First-principles data

- double perovskite Cs2BiCuCl6 (Fm-3m), gap: HSE06, wavelength: 589, thickness: 500: r²SCAN+rVV10 with independent particles and HSE06's gap, where absorption reaches 1 per μm (remark: by direct transitions alone, 1.10 eV above the indirect gap) threshold energy hν for an absorption coefficient of 1 per micron 3.19 eV
- Mg2ZnP2 (P-3m1), gap: HSE06, wavelength: 589, thickness: 500: r²SCAN with independent particles and HSE06's gap, where absorption reaches 1 per μm (remark: by direct transitions alone, 1.10 eV above the indirect gap) threshold energy hν for an absorption coefficient of 1 per micron 2.49 eV
- Sb2Te2Se (R3m), gap: HSE06, wavelength: 589, thickness: 500: r²SCAN+D4 with independent particles and HSE06's gap, where absorption reaches 1 per μm threshold energy hν for an absorption coefficient of 1 per micron 0.31 eV
- SrIn2S4 (Cmcm), gap: HSE06, wavelength: 589, thickness: 500: r²SCAN+rVV10 with independent particles and HSE06's gap, where absorption reaches 1 per μm (remark: by direct transitions alone, 0.24 eV above the indirect gap) threshold energy hν for an absorption coefficient of 1 per micron 2.01 eV
- SrCu2O3 (Cmmm), gap: own, wavelength: 589, thickness: 500: r²SCAN with independent particles and r²SCAN's gap, where absorption reaches 1 per μm (remark: by direct transitions alone, 0.32 eV above the indirect gap) threshold energy hν for an absorption coefficient of 1 per micron 1.35 eV
- NaSb4F13 (P1), gap: HSE06, wavelength: 589, thickness: 500: r²SCAN+D3 with independent particles and HSE06's gap, where absorption reaches 1 per μm (remark: by direct transitions alone, 0.31 eV above the indirect gap) threshold energy hν for an absorption coefficient of 1 per micron 5.97 eV
- Tl3BSe3 (P2_1/m), gap: HSE06, wavelength: 589, thickness: 500: r²SCAN with independent particles and HSE06's gap, where absorption reaches 1 per μm (remark: by direct transitions alone, 0.60 eV above the indirect gap) threshold energy hν for an absorption coefficient of 1 per micron 2.10 eV
- Sn5Sb2Te6Se2 (P-3m1), gap: HSE06, wavelength: 589, thickness: 500: r²SCAN+rVV10 with independent particles and HSE06's gap, where absorption reaches 1 per μm threshold energy hν for an absorption coefficient of 1 per micron 0.45 eV
- Ba2LaInSe5 (Cmc2_1), gap: HSE06, wavelength: 589, thickness: 500: r²SCAN+rVV10 with independent particles and HSE06's gap, where absorption reaches 1 per μm threshold energy hν for an absorption coefficient of 1 per micron 2.06 eV
- ZnSc2S4 (Fd-3m), gap: HSE06, wavelength: 589, thickness: 500: r²SCAN+rVV10 with independent particles and HSE06's gap, where absorption reaches 1 per μm threshold energy hν for an absorption coefficient of 1 per micron 2.70 eV
- CaGe2Cl4 (P-3m1), gap: HSE06, wavelength: 589, thickness: 500: r²SCAN+rVV10 with independent particles and HSE06's gap, where absorption reaches 1 per μm threshold energy hν for an absorption coefficient of 1 per micron 1.19 eV
- LiAlSeBr2 (Cc), gap: HSE06, wavelength: 589, thickness: 500: r²SCAN with independent particles and HSE06's gap, where absorption reaches 1 per μm threshold energy hν for an absorption coefficient of 1 per micron 4.79 eV
- cesium cadmium bromide (Imma), gap: HSE06, wavelength: 589, thickness: 500: r²SCAN+rVV10 with independent particles and HSE06's gap, where absorption reaches 1 per μm (remark: 0.43 eV above the gap) threshold energy hν for an absorption coefficient of 1 per micron 2.39 eV
- Na3ScZrSe5 (Cm), gap: HSE06, wavelength: 589, thickness: 500: r²SCAN with independent particles and HSE06's gap, where absorption reaches 1 per μm (remark: by direct transitions alone, 0.16 eV above the indirect gap) threshold energy hν for an absorption coefficient of 1 per micron 1.62 eV
- RbAuCl3 (I4/mmm), gap: HSE06, wavelength: 589, thickness: 500: r²SCAN+rVV10 with independent particles and HSE06's gap, where absorption reaches 1 per μm (remark: by direct transitions alone, 0.06 eV above the indirect gap) threshold energy hν for an absorption coefficient of 1 per micron 0.77 eV
- MoSCl (P-1), gap: HSE06, wavelength: 589, thickness: 500: r²SCAN with independent particles and HSE06's gap, where absorption reaches 1 per μm (remark: by direct transitions alone, 0.41 eV above the indirect gap) threshold energy hν for an absorption coefficient of 1 per micron 1.70 eV
- ZrVF6 (Fm-3m), gap: HSE06, wavelength: 589, thickness: 500: r²SCAN+U with independent particles and HSE06's gap, where absorption reaches 1 per μm (remark: by direct transitions alone, 0.17 eV above the indirect gap) threshold energy hν for an absorption coefficient of 1 per micron 3.50 eV
- Si5As3H (C2/m), gap: G0W0, wavelength: 589, thickness: 500: r²SCAN+rVV10 with independent particles and G0W0's gap, where absorption reaches 1 per μm (remark: 0.59 eV above the gap) threshold energy hν for an absorption coefficient of 1 per micron 2.40 eV
- Y(BH4)Br2 (I222), gap: G0W0, wavelength: 589, thickness: 500: r²SCAN+rVV10 with independent particles and G0W0's gap, where absorption reaches 1 per μm (remark: by direct transitions alone, 0.62 eV above the indirect gap) threshold energy hν for an absorption coefficient of 1 per micron 6.43 eV
- LuInN2 (R-3m), gap: HSE06, wavelength: 589, thickness: 500: r²SCAN with independent particles and HSE06's gap, where absorption reaches 1 per μm (remark: by direct transitions alone, 0.33 eV above the indirect gap) threshold energy hν for an absorption coefficient of 1 per micron 2.87 eV
- Rb2Al2H3 (C2/m), gap: HSE06, wavelength: 589, thickness: 500: r²SCAN with independent particles and HSE06's gap, where absorption reaches 1 per μm (remark: by direct transitions alone, 0.02 eV above the indirect gap) threshold energy hν for an absorption coefficient of 1 per micron 1.04 eV
- GaSiBr3 (P2_1/m), gap: HSE06, wavelength: 589, thickness: 500: r²SCAN+rVV10 with independent particles and HSE06's gap, where absorption reaches 1 per μm threshold energy hν for an absorption coefficient of 1 per micron 2.16 eV
- MoSi2P4 (P6_3/mmc), gap: G0W0, wavelength: 808, thickness: 500: r²SCAN with independent particles and G0W0's gap, where absorption reaches 1 per μm threshold energy hν for an absorption coefficient of 1 per micron 1.22 eV
- Ag7ZrF15 (Cm), gap: HSE06, wavelength: 808, thickness: 500: r²SCAN with independent particles and HSE06's gap, where absorption reaches 1 per μm (remark: by direct transitions alone, 0.06 eV above the indirect gap) threshold energy hν for an absorption coefficient of 1 per micron 1.21 eV
- LiYP2Se6 (R3), gap: HSE06, wavelength: 589, thickness: 500: r²SCAN+D4 with independent particles and HSE06's gap, where absorption reaches 1 per μm (remark: by direct transitions alone, 0.11 eV above the indirect gap) threshold energy hν for an absorption coefficient of 1 per micron 2.75 eV
- Cu3PS4 (Pmn21), gap: HSE06, wavelength: 589, thickness: 500: r²SCAN with independent particles and HSE06's gap, where absorption reaches 1 per μm (remark: by direct transitions alone, 0.17 eV above the indirect gap) threshold energy hν for an absorption coefficient of 1 per micron 2.41 eV
- monoclinic GeAs (C2/m), gap: HSE06, wavelength: 589, thickness: 500: r²SCAN with independent particles and HSE06's gap, where absorption reaches 1 per μm threshold energy hν for an absorption coefficient of 1 per micron 0.98 eV
- TiSbI3Cl4 (P6_3mc), gap: HSE06, wavelength: 589, thickness: 500: r²SCAN+D4 with independent particles and HSE06's gap, where absorption reaches 1 per μm (remark: by direct transitions alone, 0.03 eV above the indirect gap) threshold energy hν for an absorption coefficient of 1 per micron 2.40 eV
- ScGa3N4 (Pm-3m), gap: HSE06, wavelength: 589, thickness: 500: r²SCAN with independent particles and HSE06's gap, where absorption reaches 1 per μm threshold energy hν for an absorption coefficient of 1 per micron 2.55 eV
- Cs2NaInH6 (R-3m), gap: G0W0, wavelength: 589, thickness: 500: r²SCAN with independent particles and G0W0's gap, where absorption reaches 1 per μm (remark: by direct transitions alone, 1.32 eV above the indirect gap) threshold energy hν for an absorption coefficient of 1 per micron 4.99 eV
- zinc indium sulfide (Pc), gap: HSE06, wavelength: 589, thickness: 500: r²SCAN+rVV10 with independent particles and HSE06's gap, where absorption reaches 1 per μm threshold energy hν for an absorption coefficient of 1 per micron 2.75 eV
- KScSe2 (R-3m), gap: HSE06, wavelength: 589, thickness: 500: r²SCAN+rVV10 with independent particles and HSE06's gap, where absorption reaches 1 per μm (remark: by direct transitions alone, 0.82 eV above the indirect gap) threshold energy hν for an absorption coefficient of 1 per micron 3.10 eV